| formula | space group | method | bulk modulus [GPa] |
|---|---|---|---|
| Cu-Au-Zn compound CuAu2Zn | P4/mmm | MACE-MPA-0 (machine-learned potential) | 124 |
| Sc2RhAu | P4/mmm | MACE-MPA-0 (machine-learned potential) | 101 |
| Zr-V-Ga compound Zr2VGa3 | R-3m | DFT (PBEsol) | 135 |
| Ni-Li-Zn compound NiLiZn5 | P4/mmm | MACE-MPA-0 (machine-learned potential) | 74 |
| SrZrF6 (strontium hexafluorozirconate) | Fm-3m | PET-MAD-S 1.6 (machine-learned potential) | 52 |
| Rh-In compound RhIn2 | P4/mmm | DFT (PBEsol) | 111 |
| TaRhCu2 | I4/mmm | PET-MAD-S 1.6 (machine-learned potential) | 197 |
| tantalum vanadium germanide (Ta2V3Ge) | R-3m | MACE-MPA-0 (machine-learned potential) | 184 |
| Ba4CoCuAg2N2 | I4/mmm | DFT (PBEsol) | 58 |
| Ta-Ru-Ni-Cu compound TaRuNiCu | Pmmm | DFT (PBEsol) | 246 |
| kiddcreekite (Cu6SnWS8) | - | PET-MAD-S 1.6 (machine-learned potential) | 61 |
| magnesium indium nitride (Mg6In2N) | Fm-3m | PET-OMat-S (machine-learned potential) | 49 |
| titanium aluminum oxide (Ti6Al2O) | Fm-3m | DFT-LDA | 153 |
| calcium cadmium oxide (CaCd3O4) | Pmmm | DFT (PBEsol) | 136 |
| CsCl-type ZrRu | - | DFT (PBEsol) | 199 |
| Ba-Cu-Zn-In compound BaCuZnIn | R3m | DFT (PBEsol) | 45 |
| niobium germanide (Nb5Ge) | Cmmm | DFT (PBEsol) | 183 |
| ScIrNiIn | F-43m | MACE-MPA-0 (machine-learned potential) | 141 |
| CaAg2Zn2 | I4/mmm | hybrid DFT (HSE06) | 54 |
| palladium platinum telluride (PdPt3Te4) | C2/m | DFT (PBEsol) | 132 |
| Co-Ir compound CoIr7 | Fm-3m | DFT (PBEsol) | 319 |
| VRuIrGa | F-43m | DFT (PBEsol) | 262 |
| HfCuRhIn | F-43m | DFT (PBEsol) | 163 |
| GaNbO4 (gallium orthoniobate) | I-4m2 | PET-OMat-S+D3(BJ) (machine-learned potential) | 170 |
| scandium hafnium nitride (ScHfN) | P3m1 | PET-OMAD-S (machine-learned potential) | 133 |
| BaPtZn2Ga | I4mm | PET-OMat-S (machine-learned potential) | 55 |
| MoRh2Al | P4/mmm | DFT (PBEsol) | 253 |
| Ba2BO3Cl | P-3m1 | DFT (PBEsol) | 54 |
| TiSiN2O | Cc | DFT (PBEsol) | 107 |
| Ti2Mo2C3N | Cmmm | DFT (PBEsol) | 302 |
| Ni-Pt-Au compound NiPt3Au4 | R-3m | DFT (PBEsol) | 218 |
| cadmium magnesium telluride (Cd4MgTe5) | I-4m2 | PET-OMAD-S (machine-learned potential) | 39 |